DFT results

- parallel bilayer of Sb2Te3 midway between AbCaB CaBcA and AbCaB AbCaB stacking, stacking order: bottom → top, anions: uppercase: rev-vdW-DF2 (remark: not checked against measurements; sensitive to the choice of valence shells) energy relative to AbCaB CaBcA stacking 61.05 meV per unit cell, interlayer distance between facing atomic planes 3.075 Å